Simulation summary

1. 4H-SiC, Mg_Si-Si_C associate, 4H polytype, charge -1, spin 1/2, on the quasi-cubic site of C and the quasi-cubic site of Si, about C3v symmetry, nucleus: Si with 3 Si at 2.17 Å and 1 Mg at 2.40 Å, part of the defect and with the most spin: PBEsol on HSE06 geometries spin density integrated over the atom's Voronoi cell 0.378 electrons
2. theta-Al2O3, F_O-F_O associate, charge +1, spin 1/2, on the O site with 3 Al at a mean 1.83 Å and the O site with 3 Al at a mean 1.79 Å, about C1 symmetry, nucleus: F with 3 Al at 1.84 to 1.98 Å, part of the defect, 1.9 Å from the atom with the most spin: HSE06 (remark: this charge is never the stable one) spin density integrated over the atom's Voronoi cell 0.108 electrons, site-projected net spin of s character (PAW sphere) 0.016 electrons, PAW-sphere p spin population of the atom 0.045 electrons
3. alpha-quartz SiO2 (P3221), Al_Si-Li_i associate, charge +1, spin 1/2, about C1 symmetry, nucleus: Si with 4 O at 1.59 to 1.69 Å, 1.69 Å from the atom with the most spin: r2SCAN on HSE06 geometries (remark: HSE06, which gave the structure, may spread the hole too far) spin density integrated over the atom's Voronoi cell -0.015 electrons
4. monoclinic HfO2 (P21/c), Ca on Hf's site next to S on O's site, charge +1, spin 1/2, on the O site with 3 Hf at a mean 2.08 Å, about C1 symmetry, nucleus: S with 1 O at 1.64 Å, 2 Hf at 2.50 to 2.60 Å and 1 Ca at 2.68 Å, part of the defect and with the most spin: HSE06 (remark: this charge is never the stable one) spin density integrated over the atom's Voronoi cell 0.478 electrons, site-projected net spin of s character (PAW sphere) 0.040 electrons, PAW-sphere p spin population of the atom 0.297 electrons, d-projected spin magnetization within the atom's PAW sphere 0.009 electrons
5. monoclinic ZrO2, C_O-N_O associate, charge 0, spin 1/2, on the O site with 4 Zr at a mean 2.21 Å and the O site with 3 Zr at a mean 2.09 Å, about C1 symmetry, nucleus: Zr with 6 O at 2.07 to 2.31 Å and 1 C at 2.41 Å, 3.69 Å from the atom with the most spin: HSE06 (remark: this charge is never the stable one) spin density integrated over the atom's Voronoi cell 0.065 electrons, site-projected net spin of s character (PAW sphere) 0.006 electrons, PAW-sphere p spin population of the atom 0.002 electrons, d-projected spin magnetization within the atom's PAW sphere 0.041 electrons, Nf↑ − Nf↓ in the atom's PAW sphere 0.001 electrons
6. AlN, point defect W_Al, charge 0, spin 3/2, about Cs symmetry, nucleus: W with 4 N at 2.00 to 2.18 Å, part of the defect and with the most spin: r2SCAN on HSE06 geometries (remark: the ground state is unsure) spin density integrated over the atom's Voronoi cell 1.912 electrons
7. zinc-blende SiGe (F-43m), point defect Tc_Si, an ordered alloy, charge 0, spin 1/2, about D2d symmetry, nucleus: Ge with 3 Si at 2.40 to 2.41 Å and 1 Tc at 2.42 Å, 2.42 Å from the atom with the most spin, mean of 4 alike: DD-PBE0 on HSE06 geometries spin density integrated over the atom's Voronoi cell -0.011 electrons
8. HfSiO4 (I41/amd), Al on Si's site next to Si on Hf's site, charge -2, spin 1/2, about C1 symmetry, nucleus: Hf with 8 O at 2.07 to 2.25 Å, 3.15 Å from the atom with the most spin: PBEsol on HSE06 geometries spin density integrated over the atom's Voronoi cell 0.003 electrons